| Formula | Method | Remark | Result |
|---|---|---|---|
| Mo-substitutional Mg in freestanding ML 2H-MoS2 | HSE06 | a lower bound, as the guest's own compounds aren't counted; not checked against measurements | formation energy when neutral (Mo-rich, with Mg from hcp Mg) 4.17 eV; formation energy when neutral (S-rich, with Mg from hcp Mg) 1.25 eV |
| H on S's site in free-standing monolayer 2H-WS2 | r²SCAN+rVV10 | not checked against measurements | formation energy when neutral (from H2 gas and α-S) 2.92 eV |
| W-substitutional Zn in freestanding ML 2H-WSe2 | HSE06 | a lower bound, as the guest's own compounds aren't counted; not checked against measurements | formation energy when neutral (W-rich, with Zn from hcp Zn) 4.39 eV; formation energy when neutral (Se-rich, with Zn from hcp Zn) 2.45 eV |
| O on B's site beside Cl on N's site in free-standing monolayer h-BN | rev-vdW-DF2 | the same atoms are lower as another defect; depends on the cell's size; not checked against measurements | formation energy when neutral (from O2 gas, Cl2 gas, α-B and N2 gas) 6.92 eV |